First-principles data

Calculations on CaZnSn (space group P63/mmc) with r²SCAN yield a net magnetic moment μ of 0.00 Bohr magnetons per atom.